With r²SCAN + SOC, we obtain for Tl2CaP2O6 (R-3m, No. 166) a spin-orbit-induced spin splitting in the valence band of 0.00 meV, a spin-splitting coefficient α_VB of 0.00 eV Å, a CB spin splitting of 0.00 meV and a conduction-band spin-splitting coefficient α of 0.00 eV Å. Calculations on ZnInGa3 (I4mm, No. 107) with DFT-r2SCAN yield a bulk modulus K of 57 GPa. Calculations on Y6SnP2Se3 (C2/m, No. 12) with DFT-r2SCAN yield a real part of the dielectric constant at a wavelength of 633 nm of 4.0 and an Im(ε) at 633 nm of 7.2. Calculations on La2Pd3Al4Sn (P-4m2) with DFT-r2SCAN yield a La 5d projected DOS at the Fermi level (states/eV per La atom) of 1.05, a La 4f projected DOS at the Fermi level (states/eV per La atom) of 0.079, a Pd 4d projected DOS at the Fermi level (states/eV per Pd atom) of 0.21, an Al 3p projected DOS at the Fermi level (states/eV per Al atom) of 0.53, a Sn 5s projected DOS at the Fermi level (states/eV per Sn atom) of 0.035 and a Sn 5p projected DOS at the Fermi level (states/eV per Sn atom) of 0.21. Calculations on Na2AgCrCl6 (P21/c) with r²SCAN+U yield a main component V_zz of the EFG tensor at Na of 0.45 ×10²¹ V/m², an asymmetry parameter η of the Na EFG tensor of 0.97, a Na quadrupolar coupling magnitude of 1.13 MHz, a highest-frequency Na NQR line of 0.647 MHz, a main component V_zz of the EFG tensor at Ag of 1.01 ×10²¹ V/m² and an asymmetry parameter η of the Ag EFG tensor of 0.95. Calculations on Mn11Ta4O21 (P-3c1, No. 165) with r²SCAN+U yield a number of electrons in occupied 3d states per Mn atom of 5.2, an occupied Mn 3d band center relative to the valence band maximum of -2.63 eV, a number of electrons in occupied 5d states per Ta atom of 2.4, an occupied Ta 5d band center relative to the valence band maximum of -5.28 eV, a number of electrons in occupied 2p states per O atom of 5.1 and an occupied O 2p band center relative to the valence band maximum of -3.96 eV. With DFT-r2SCAN, we obtain for RaC2O4·H2O (C2/m, No. 12) an average Bader volume per Ra atom of 27.3 Å³, an average Bader volume per H atom of 2.3 Å³, an average Bader volume per C atom of 4.8 Å³ and an average Bader volume per O atom of 16.6 Å³. Calculations on Pb2YPaS6 (R3, No. 146) with r²SCAN+rVV10 shifted to the HSE06 gap yield a direct absorption onset at α = 1 μm⁻¹ of 2.93 eV, a computed onset–gap separation (E_onset − E_gap) of 0.28 eV, a direct absorption onset at α = 10 μm⁻¹ of 3.16 eV, an α_dir(589 nm) of 0.00 per μm and an ideal solar cell efficiency η (thickness L = 0.5 μm, direct absorption) of 4.9 %. With r²SCAN+rVV10, we obtain for Cs2YCuI6 (C2/m, No. 12) a main component V_zz of the EFG tensor at Cs of -1.95 ×10²¹ V/m², an asymmetry parameter η of the Cs EFG tensor of 0.89, a Cs quadrupolar coupling magnitude of 0.162 MHz, a highest-frequency Cs NQR line of 0.032 MHz, a main component V_zz of the EFG tensor at Y of 3.40 ×10²¹ V/m² and an asymmetry parameter η of the Y EFG tensor of 0.35. With DFT-r2SCAN, we obtain for manganese disilicide (MnSi2) (P4/mmm, No. 123) an absorptive part ε_2 of the interband dielectric function averaged from 800 to 2500 nm of 12. With r²SCAN+rVV10, we obtain for Co2MnTe6 (C2/m, No. 12) a cell volume per atom of 25 Å3/atom. Calculations on Tb6OsI10 (P-1) with r²SCAN+rVV10 yield an average Bader volume per Tb atom of 18.7 Å³, an average Bader volume per Os atom of 36.9 Å³ and an average Bader volume per I atom of 47.4 Å³.